We ran PBEsol on the silver chromium telluride AgCrTe$_{2}$ (R3m, #160) and found that its magnetization M is 0.75 μB/atom. When the manganese iron silicide Mn$_{3}$FeSi$_{4}$ (R3, #146) is calculated with rSCAN, the DOS within ~0.2 eV of E$_{F}$ is 0.365 states/eV per atom, the spin polarisation near the Fermi level is -64.51 % and the maximum local spin moment is 2.046 Bohr magnetons. We ran PBEsol on V$_{2}$CO (R-3m, #166) ((0001) in-plane biaxial strain of +2%) and found that its lattice parameter along the a axis is 2.992 angstrom, its c lattice constant is 14.38 angstrom, its D$_{calc}$ is 5.805 g cm⁻³, its mean distance to the closest neighbouring atom is 2.056 angstrom, its minimum first-shell distance around C is 2.004 angstrom and its first-shell C bond distance (max.) is 2.004 angstrom. When CrSO$_{3}$F (Pnma, #62) is calculated with PBE+U, the average volume per atom is 15.4 Å³ per atom. We ran PBE on hexagonal CdTe and found that its G$_{H}$ is 12.62 GPa, its Hill Young's modulus E$_{H}$ is 34.10 GPa, its stiffness matrix element C11 is 55.81 GPa, its stiffness matrix element C12 is 32.15 GPa and its stiffness matrix element C13 is 26.59 GPa. In the lab, CdTe (F-43m) shows a shear modulus of 14 GPa (polycrystal, 298 K). In the lab, CdTe (cubic, F-43m) shows a Young's modulus of 36.52 GPa. We ran PBE+rVV10L on GaGe$_{2}$SbTe$_{5}$ (P3m1, #156) ((0001) in-plane biaxial strain of +0.75%) and found that its theoretical energy band gap is 0.00 eV. When SnSi2CGe2 (I-4m2) is calculated with PBEsol, the average volume per atom is 18.9 Å³ per atom. We ran PBE+U on the gadolinium nickel germanide GdNi$_{2}$Ge (P6$_{3}$/mmc, #194) and found that its average volume per atom is 15.8 Å³ per atom.